Computed values

PBEsol+DMFT run on cubic vanadium phosphide (V3P) in #223, neutral vacant phosphorus site, 32-site supercell finished: largest paramagnetic-state d-shell local moment at long times = 0.196 Bohr magnetons, maximum equal-time d-shell moment = 1.858 Bohr magnetons
PBEsol run on tetragonal Ni-Au-Cu compound Ni2AuCu in #99 finished: mean density of states in a window of roughly ±0.2 eV centred on EF = 1.169 states/eV per atom, average Fermi velocity = 2.136 10⁵ m/s, spin polarization near the Fermi level = -60.85 %, isotropic shear modulus μ (Hill approximation) = 53.78 GPa, Young's modulus (Voigt–Reuss–Hill average) = 147.5 GPa, C11 = 272.3 GPa
HSE06 run on SnAs in I4mm finished: mean density of states in a window of roughly ±0.2 eV centred on EF = 0.225 states/eV per atom, average Fermi velocity = 15.54 10⁵ m/s
r2SCAN run on monoclinic Zn6STe5 in #6 finished: calculated maximum bandgap in the neighbourhood of the Fermi energy = 1.259 eV, calculated electronic gap between occupied and empty levels = 1.259 eV